Simulation summary

compound  symmetry  method  result
trigonal Li3Lu2ScSe6  P-31m  r2SCAN  lowest optical phonon at the zone centre (negative if imaginary) 71.38 cm⁻¹; mean electronic relative permittivity 6.577; long-wavelength refractive index (mean over directions) 2.565; birefringence (extraordinary less ordinary index) -0.297
monoclinic PbHg3TeSe3  Cm  LDA  lowest optical phonon at the zone centre (negative if imaginary) 21.01 cm⁻¹